Within HSE06 hybrid DFT, MgO4ScY in Aem2 is found to have a calculated band gap of 5.3 eV.

InGaPSb in P3m1 was studied in DFT (PBE), where its calculated band gap equals 0.0 eV.

Within r2SCAN meta-GGA, La2O6PbSn in P4/mmm is found to have a calculated band gap of 0.0 eV.

Within DFT-LDA, BSc3Sn in Pm-3m (-2% uniaxial strain along [111]) is found to have a calculated band gap of 0.0 eV.

B2 CdY in Pm-3m was studied in optB88-vdW, where its calculated band gap equals 0.0 eV.

Within LAK, C2TaZr in Pmm2 is found to have a calculated band gap of 0.0 eV.

Within HSE06@PBE, As2BGa in R3m is found to have a calculated band gap of 0.9 eV.

Within DFT-LDA, InAlGa2As2Sb2 in Pm is found to have a calculated band gap of 0.0 eV.